{"compound": "thermal ALD of PtSi on Si-terminated PtSi(011) (axes b < a < c) from Pt(CH3)3Cp, then SiH3Cl", "system": "doses: 10 Pa for 2 s then 100 Pa for 10 s, with 5 s purges", "method": "a mean-field microkinetic model on rev-vdW-DF2 (worse than guessing on published processes)", "remark": "this model missed its lab check; the model has no sink for the precursor's carbon, so any that stays limits growth; saturation is unsure, as dense layers rebuild the surface; no growth of PtSi, with solid C favoured; that may be false, as this functional puts deposition too far uphill; not yet steady", "net number of Pt atoms deposited per unit area per cycle at 200 °C [atoms/nm²]": 0.00, "net number of Si atoms deposited per unit area per cycle at 200 °C [atoms/nm²]": 0.00, "net number of Pt atoms deposited per unit area per cycle at 300 °C [atoms/nm²]": 0.0079, "net number of Si atoms deposited per unit area per cycle at 300 °C [atoms/nm²]": 0.0079, "net number of Pt atoms deposited per unit area per cycle at 400 °C [atoms/nm²]": 0.0083, "net number of Si atoms deposited per unit area per cycle at 400 °C [atoms/nm²]": 0.0083}
{"compound": "face-centred cubic Ir(001) / Cl / face-centred cubic Ir(001) stack with Cl at 6.8 × 10¹⁴ cm⁻²", "system": "bottom-to-top order, close-packed directions parallel", "method": "RPBE", "remark": "the same calculation in r2SCAN missed its lab check; an idealized interface; a lower structure may exist", "work of separation W_sep at the weakest plane [J m-2]": 1.13}
{"compound": "Mo(110) (clean surface)", "system": "reaction Ru(C6H6)(chd) → C12H13Ru* + H* (by C-H scission; Ru(C6H6)(chd) = (benzene)(1,3-cyclohexadiene)ruthenium), surface cell area 1.12 nm²", "method": "r2SCAN+rVV10", "C–H separation at the saddle point for the bond that breaks [Å]": 1.53, "lower limit of the transition-state imaginary frequency [cm⁻¹]": 888}
{"compound": "N on O's site in amorphous Ga-Zn oxide (Ga:Zn = 5:1)", "system": "at an O site originally bonded to Ga at 1.81 Å, Ga at 1.84 Å, Zn at 2.08 Å, Fermi level at the conduction band minimum, against ½N2 and ½O2", "method": "HSE06 (relaxed in HSE06)", "remark": "a learned potential made the glass; not checked against measurements, and a related check on crystals missed; one site in one model", "energy of formation for charge state +1 [eV]": 6.55, "energy of formation for charge state 0 [eV]": 4.72, "energy of formation for charge state -1 [eV]": 3.21}
{"compound": "amorphous sp²-bonded BN", "system": "reaction B-N + H2 → B-H + H-N of one molecule with one B-N bond, at one 1.51 Å bond picked for a low transition state and for a low product, with the attacked B bonded to 3 N, and the leaving N to 3 B at angles of 105° and 135° to the bond, with the molecule beside it, before it reacts", "method": "r2SCAN+rVV10", "remark": "the glass is a bond-switching model", "QTAIM charge of the attacked B center [e]": 2.28, "Bader charge q(N) of the leaving atom [e]": -2.23, "net Bader charge on the reacting molecule's attacking H [e]": 0.02, "Bader charge on the transferred H atom [e]": -0.02}
{"compound": "the gas-phase dissociation SeCl(NMe2) → Se(NMe2) + Cl", "method": "PBE0-D3(BJ)//ωB97X-D3(BJ)", "remark": "not checked against measurements", "D_0 [eV]": 2.57}
{"compound": "monoclinic (P21/c) ZrO2 with La on 6.25% of the cation sites and H on 3.12% of the anion sites", "system": "stress-free, one quasi-random Zr30La2O62H2 cell", "method": "DFT-HSE06", "remark": "not checked against measurements", "calculated bandgap (counting any defect levels) [eV]": 5.34}
{"compound": "Ti in place of one Si atom 2.5 Å below the Ni/Si-terminated NiSi(111) surface", "system": "axes b < a < c", "method": "r2SCAN+rVV10 on rescaled rev-vdW-DF2 geometries", "remark": "the same calculation in rev-vdW-DF2 missed its lab check on pure metals", "reaction energy ΔE for host + Ti(s) → Ti-substituted host + Si(s) [eV]": 0.27, "E_segr from a like site at 4.9 Å depth to this site (negative if exothermic) [eV]": -0.25}
{"compound": "gaseous C2F5I⁺", "system": "doublet, cation of: pentafluoroiodoethane", "method": "ωB97X-D3(BJ)", "zero point energy (ZPE) [eV]": 0.722, "lowest vibrational frequency in the harmonic approximation [cm⁻¹]": 41, "highest harmonic frequency [cm⁻¹]": 1366}
{"compound": "amorphous indium-gallium oxide (2:1 In:Ga)", "system": "O atom (bonded to 4 In at 2.13 to 2.28 Å), pristine structure from quench run 1", "method": "DFT-r2SCAN", "remark": "such values missed their lab check; a learned potential made the glass", "¹⁷O quadrupolar coupling constant C_Q [MHz]": -2.85, "EFG asymmetry parameter η": 0.58}
{"compound": "gaseous SiCl3(dmp)⁺", "system": "doublet, cation of: trichloro(3-dimethylaminopropyl)silane", "method": "ωB97X-D3(BJ)", "highest Cl Hirshfeld spin population": 0.01, "Hirshfeld spin population on the 3-dimethylaminopropyl ligand": 0.99}
{"compound": "gaseous Ru(Me-amd)(CO)2", "system": "name: dicarbonyl(N,N'-dimethylacetamidinato)ruthenium", "method": "r2SCAN-D4//ωB97X-D3(BJ)", "remark": "not checked against measurements; a ground state's spin is unsure", "adiabatic ionization energy [eV]": 7.06}
{"compound": "hydroxylated (-111) surface of monoclinic HfO₂ with 2.3 terminal and 2.3 bridging OH groups per nm²", "system": "surface Hf atom (bonded to 6 O, and to N of the adsorbate; 1.8 Å below the adsorbate-free surface's top heavy atom) beside intact adsorbed benzotriazole, coverage = 0.76/nm2", "method": "r2SCAN ΔSCF on r2SCAN+rVV10 geometries", "remark": "its lab check passed, but had no case like this; less sure for a transition metal in a compound", "Hf 4f7/2 BE shift from the substrate signal [eV]": 0.11, "Hf 4f7/2 XPS shift due to initial-state effects, measured from the substrate's own peak [eV]": 0.09, "final-state relaxation term in BE(Hf 4f7/2) − BE(substrate Hf 4f7/2) [eV]": 0.02}
{"compound": "interstitial oxygen in amorphous In₂O₃", "system": "at the position where it settles into a peroxide moiety at charge 0, one O bridging In atoms at 2.12 and 2.20 Å, the other bridging In atoms at 2.17 and 2.21 Å", "method": "DFT-r2SCAN", "remark": "a learned potential made the glass; not checked against measurements, and a related check on crystals missed; a single hole may be bound too weakly; one site in one model", "(0/−) defect level below the bottom of the conduction band [eV]": 0.02, "(−/2−) defect level below the bottom of the conduction band [eV]": 0.35, "(0/−) defect level above the top of the valence band [eV]": 1.03, "(−/2−) defect level above the top of the valence band [eV]": 0.71}
{"compound": "amorphous InGaZnO₄ quenched at 3 K/ps", "system": "Ga atom (bonded to 4 O; 3.88 Å from the defect) at interstitial H (charge +1; as a hydroxyl; nearest metals Zn at 2.4 Å, In at 2.6 Å, In at 2.7 Å, Zn at 2.9 Å and Zn at 3.0 Å)", "method": "HSE06 on r2SCAN geometries", "remark": "such values missed their lab check; a learned potential made the glass", "⁷¹Ga quadrupole coupling C_Q (eQV_zz/h) [MHz]": 10.5}
{"compound": "4H-SiC", "system": "point defect Be_C, ground-state configuration in each charge state", "method": "DFT-HSE06", "remark": "not checked against measurements", "min eig(Pij), elastic dipole tensor, q = -1, EF − E_VBM = 0 (positive for expansion) [eV]": 5.4, "middle eigenvalue of the elastic dipole tensor, charge state -1, EF at the valence band maximum (positive for lattice expansion) [eV]": 16.0, "elastic dipole tensor, max. principal value (q = -1, EF at VBM, > 0 for expansion) [eV]": 21.0}
{"compound": "surface reaction C5H4(C2H5)* → cyclo[C(CH₂CH₂)CHCHCHCH]* + H* on the (10-11) facet of Ru", "method": "harmonic transition-state theory on rev-vdW-DF2", "remark": "this method missed its lab check on barriers", "base-10 logarithm of the forward reaction rate constant in s⁻¹ at 200 °C": 9.1, "base-10 logarithm of the forward reaction rate constant in s⁻¹ at 300 °C": 9.7, "base-10 logarithm of the forward reaction rate constant in s⁻¹ at 400 °C": 10.1, "300 °C reverse rate constant per site at unit coverages, log10(k/s⁻¹)": 6.4}
{"compound": "single gas-phase pair of neutral Li and N atoms", "system": "different orbitals for different spins, lowest state found", "method": "scalar-relativistic r2SCAN", "net unpaired electron count at an internuclear distance of 0.6 Å": 0.00, "net unpaired electron count at an internuclear distance of 0.7 Å": 0.00, "net unpaired electron count at an internuclear distance of 0.8 Å": 0.00, "net unpaired electron count at an internuclear distance of 0.9 Å": 0.00, "net unpaired electron count at an internuclear distance of 1 Å": 0.00, "net unpaired electron count at an internuclear distance of 1.1 Å": 2}
{"compound": "a-InGaZnO (In:Ga:Zn = 4:2:3)", "system": "O atom (bonded to 3 In and 1 Zn at 1.87 to 2.27 Å), pristine structure from quench run 1", "method": "DFT-r2SCAN", "remark": "such values missed their lab check; a learned potential made the glass", "¹⁷O quadrupolar coupling constant C_Q [MHz]": 1.33, "EFG asymmetry parameter η": 0.14}
{"compound": "monoclinic HfZrO₄", "space_group": "P2₁", "system": "point defect Ti_Zr, ordered alloy, chemical potentials referenced to the elemental phases", "method": "DFT-HSE06", "remark": "a hybrid suits this metal reservoir poorly; not checked against measurements", "E_form (EF at midgap) [eV]": 1.77, "thermodynamically stable charge state at EF = E_VBM + Eg/2 [e]": 0.00, "formation energy in the +2 charge state with the Fermi level at the valence band maximum [eV]": -0.23, "formation energy in the 0 charge state with the Fermi level at the valence band maximum [eV]": 1.77, "formation energy in the -1 charge state with the Fermi level at the valence band maximum [eV]": 5.44, "formation energy in the -2 charge state with the Fermi level at the valence band maximum [eV]": 10.59}
{"compound": "organosilicate glass (SiCOH) with one methyl group to three Si (modelled as Si30C10O55H30)", "system": "reaction Si-CH3 + NH3 → Si-NH2 + CH4 of one molecule with one Si-CH3 bond, at one 1.83 Å bond picked as typical, with the attacked Si bonded to 3 O and 1 C, and the leaving C to 3 H and 1 Si at angles of 109°, 111° and 112° to the bond", "method": "r2SCAN+rVV10", "remark": "the glass is a bond-switching model", "zero-point shift in the energy of the molecular precursor state at the bond (free gas and empty glass as reference) [eV]": 0.05, "change in zero-point energy from the isolated gas molecule and empty glass to the transition state [eV]": -0.05, "ZPE-corrected minus uncorrected reaction energy (relative to the free gas and the empty glass, by-product released to the gas phase) [eV]": -0.01}
{"compound": "adsorbed Mn monomer on clean TaN(100) (cubic, distorted)", "system": "adsorption only, no surface reaction", "method": "r2SCAN+rVV10", "remark": "this method missed its lab check; rests on an intact structure that is metastable against reacting with the surface; the slab's magnetism may be an artefact; a soft, vacancy-free slab, unlike the real crystal", "adatom binding energy Eb, free-atom reference (positive = bound) [eV]": 2.12}
{"compound": "SiO₂(0001) (α-quartz, 9.7 geminal SiOH/nm²)", "system": "etch step (*O)Si(OH)3 + H2O(g) + H2O(g) → *OH + H2O(g) + Si(OH)4(g) (H2O breaking the last Si-O back bond, with a second H2O as the proton's relay; once the site has reacted with 1 H2O), cell area 1.44 nm²", "method": "HSE06-D3(BJ)//r2SCAN+rVV10 with a ωB97M-V cluster correction", "remark": "not checked against measurements", "ΔE_ads of the co-adsorbed reactant pair (negative if favorable) [eV]": -1.11, "energy of reaction for infinitely separated reactants and products [eV]": 1.22, "energy of reaction from infinitely separated reactants to surface-bound products prior to desorption [eV]": -0.94}
{"compound": "the gas-phase reaction MoH2Cp2 → MoCp2 + H2", "method": "PBE0-D3(BJ)", "remark": "not checked against measurements", "heat of reaction, ΔH, at 298 K [kJ mol⁻¹]": 112.4, "ΔrS(298 K, 1 bar) [J/(mol K)]": 148}